Recoil-free γ-ray resonance absorption by iridium-193 in BaBiGeIr [P4/nmm] was studied in r2SCAN+rVV10, where its quadrupole splitting (Ir) equals 1.10 mm/s, its field gradient Vzz (Ir) equals 7.14 ×10²¹ V/m² and its field gradient's asymmetry (Ir) equals 0.00.

Within r2SCAN+rVV10 with HSE06 band edges, a film of SrO2(001) [I4/mmm] on Cd2GeAs4(001) [Pnma] is found to have a valence offset (film less substrate) of -1.70 eV and a conduction offset (film less substrate) of 2.27 eV.

Within r2SCAN+rVV10 and r2SCAN, CuPS4 [C2/c] is found to have a hole polaron mass of 2.7 m_e.

Within r2SCAN+rVV10, Sr2Cu [Pnma] is found to have a states at the Fermi level of 0.56 per eV per atom.

Within r2SCAN, AuIr3La6 [P2_1/m] is found to have a field gradient Vzz (Au) of -11.7 ×10²¹ V/m², a field gradient's asymmetry (Au) of 0.64, a quadrupole coupling size (Au) of 154 MHz and a highest NQR line (Au) of 82.2 MHz.

The 193Ir Mössbauer spectrum of IrCu8 [I4/mmm] was studied in r2SCAN, where its quadrupole splitting (Ir) equals 0.56 mm/s, its field gradient Vzz (Ir) equals 3.65 ×10²¹ V/m² and its field gradient's asymmetry (Ir) equals 0.00.

In2Mg3S6 [R3] was studied in r2SCAN+rVV10, where its rms displacement along one axis at 0 K (Mg) equals 0.061 Å, its rms displacement along one axis at 0 K (In) equals 0.043 Å and its rms displacement along one axis at 0 K (S) equals 0.056 Å.

C7H9N2NaO6 [P-1] was studied in r2SCAN with spin–orbit coupling (remark: The undoped crystal's own electrons and holes change the coefficient by 10 μV/K or more up to 10¹⁸ per cm³ at 900 K, and the second set's often at heavier doping and lower temperature too. Those values hang on the gap, and on giving electrons and holes the same relaxation time. r2SCAN usually makes a gap too narrow. HSE06 gives these bands a gap of 2.17 eV; The holes are so heavy that they may hop rather than move in bands, which the calculation assumes), where its undoped conductivity over relaxation time (third, 900 K) equals 6.3e-06 ×10¹⁸ per Ω m s.

Within r2SCAN+rVV10, Ti2AlN(0001) [P6_3/mmc] on a MgSc2S4(100) [Fd-3m] substrate is found to have a shortest distance across of 2.44 Å and an interface dipole of 0.95 eV.

Within r2SCAN, Ga2MgO8V3 [C2] is found to have an energy of formation of -2.5 eV/atom.

Ba3(AsO4)2 [R-3m] was studied in r2SCAN, where its thermal pressure at 300 K (a) equals 3.5 MPa/K, its thermal pressure at 300 K (b) equals 3.5 MPa/K and its thermal pressure at 300 K (c) equals 3.0 MPa/K.

Within r2SCAN, LaY2Cu [P4/mmm] is found to have a states at Fermi level of 1.13 per eV per atom and an unenhanced Sommerfeld coefficient of 10.68 mJ/(mol K²).

A W monovacancy in tetragonal MgO6Sr2W (growth conditions giving the lowest defect formation energy) was studied in r2SCAN with HSE06 band edges, where its formation energy with Fermi level at valence band top (charge +4) equals 1.16 eV, its formation energy with Fermi level at valence band top (charge +3) equals 1.69 eV, its formation energy with Fermi level at valence band top (charge +2) equals 3.06 eV, its formation energy with Fermi level at valence band top (charge +1) equals 5.12 eV, its formation energy with Fermi level at valence band top (charge -1) equals 9.40 eV and its formation energy with Fermi level at valence band top (charge -2) equals 11.49 eV.

AuCa2Pt [Amm2] was studied in r2SCAN, where its field gradient Vzz (Pt) equals 9.11 ×10²¹ V/m², its field gradient's asymmetry (Pt) equals 0.76, its field gradient Vzz (Au) equals 16.8 ×10²¹ V/m², its field gradient's asymmetry (Au) equals 0.73, its quadrupole coupling size (Au) equals 222 MHz and its highest NQR line (Au) equals 121 MHz.

Ba8RhAu2In [P2/m] was studied in r2SCAN, where its field gradient's asymmetry (Rh) equals 0.08, its field gradient Vzz (Au) equals -5.17 ×10²¹ V/m², its field gradient's asymmetry (Au) equals 0.05, its quadrupole coupling size (Au) equals 68.3 MHz and its highest NQR line (Au) equals 34.2 MHz.

Within DD-RSH-CAM, substitutional Gd on the Si site in beta-N4Si3 (remark: 4f levels left out) is found to have a transition level above valence band (0/-1) of 1.37 eV and a transition level below conduction band (0/-1) of 5.55 eV.

BrCl3HgRb2 [Immm] was studied in r2SCAN+rVV10, where its field gradient Vzz (Hg) equals -8.78 ×10²¹ V/m² and its field gradient's asymmetry (Hg) equals 0.19.

Mn3Se8Ti3 [R-3m] was studied in HSE06, where its calculated band gap equals 0.9 eV.

Within r2SCAN with spin–orbit coupling, BiCrGa2O6 [C2/c] is found to have a magnetic anisotropy constant of 0.082 MJ/m³ and a magnetic anisotropy energy of 0.063 meV per magnetic atom.

Within r2SCAN with spin–orbit coupling, BaFeKO3 [Cmce] is found to have a magnetic anisotropy constant of 0.037 MJ/m³ and a magnetic anisotropy energy of 0.025 meV per magnetic atom.

P-type conduction in BiInTe3 [P2_1/m] was studied in r2SCAN with spin–orbit coupling (remark: The undoped crystal's own electrons and holes change the coefficient by 10 μV/K or more up to 10¹⁹ per cm³ at 300 K, up to 10²⁰ at 600 K and up to 10²⁰ at 900 K, and the second set's often at heavier doping and lower temperature too. Those values, of which some even have their sign reversed, hang on the gap, and on giving electrons and holes the same relaxation time. r2SCAN usually makes a gap too narrow. HSE06 gives these bands a gap of 0.24 eV), where its Seebeck coefficient at 300 K (doping 1e+18 per cm³) equals -8 μV/K.

Recoil-free γ-ray resonance absorption by iridium-193 in IrSb2Y6 [P-62m] was studied in r2SCAN+rVV10, where its quadrupole splitting (Ir) equals 3.44 mm/s, its field gradient Vzz (Ir) equals 22.3 ×10²¹ V/m² and its field gradient's asymmetry (Ir) equals 0.00.

AgNTe2 [Cmmm] was studied in r2SCAN+rVV10, where its daylight through a 10 nm film equals 53 %.

Hf2ZrCo [Cmcm] was studied in r2SCAN with spin–orbit coupling, where its orbital moments (spins along c, Zr) equals -0.009 μB and its orbital moments (spins along a, Zr) equals -0.007 μB.